First-principles data

amorphous Al2O3 with 7.2 OH/nm², reaction O-H* + CoCp(CO)2 → O-Co(CO)2* + CpH (CoCp(CO)2 = dicarbonyl(cyclopentadienyl)cobalt), 1.11 nm² of surface per supercell
functional: r2SCAN+rVV10
remark: this method missed its lab check on barriers; one patch of a glass that a learned potential made; the slab has a lower form
ETS relative to the separated reactants: 0.62 eV

hydrogenated amorphous SiCN with 39 atomic percent hydrogen (simulated as Si36N22C28H54), reaction Si-H + H2 → Si-H + H2 of one molecule with one Si-H bond, single typical site, bond length 1.49 Å, target Si coordination: 1 H, 1 N, 2 C, leaving H coordination: 1 Si
functional: r2SCAN+rVV10
remark: barely checked against measurements; the glass is a bond-switching model; other bonds change too; probably about 0.2 eV too low, to judge by coupled cluster on molecules
TS energy (relative to the isolated molecule and bare glass): 2.47 eV
E_act with respect to the molecule's most favorable state next to the bond: 2.45 eV

bare W(110), reaction Hf(NMe2)4 → C8H23HfN4* + H* (by C-H scission; Hf(NMe2)4 = tetrakis(dimethylamido)hafnium) at a full inhibitor layer of pyrrole (bound by pyrrole → C4H4N* + ½ H2; 4.7 per nm²), 1.48 nm² cell
functional: r2SCAN+rVV10
remark: not checked against measurements; an unconfirmed saddle
ETS relative to the separated reactants: 1.04 eV
ΔE‡ (from the adsorbed state): 2.15 eV
transition-state destabilization by the inhibitor (positive if raised), inhibited minus uninhibited surface at their respective best sites: 4.66 eV

amorphous SiO2 with 4.1 OH/nm², reaction O-H* + MoF6 → O-MoF5* + HF at a full inhibitor layer of acetic acid (bound by AcOH + OH* → C2H3O2* + H2O; 3.4 per nm²), less one molecule per cell,, 1.45 nm² of surface per supercell
functional: optB88-vdW//r2SCAN+rVV10
remark: not checked against measurements; one patch of a glass that a learned potential made; the slab has a lower form
ETS relative to the separated reactants: 0.44 eV
ΔE‡ (from the adsorbed state): 0.74 eV
reaction energy from the separated reactants to the adsorbed products: -0.59 eV
net reaction energy with reactants and products at infinite separation: -0.16 eV